DFT results

Compound & Space group & System & Method & ρ$_{calc}$ [g/cm3] & ⟨d$_{NN}$⟩ [Å] & Lattice parameter a [Å] & b-axis lattice constant [Å] & Length of lattice vector c [Å] & β (conventional cell) [deg] \\
\hline
Ba$_{2}$SrMgSe$_{2}$S$_{2}$ & No. 6 & 3/3 superlattice & HSE06 & 4.344 & 2.967 & 7.535 & 4.353 & 21.28 & 90.05 \\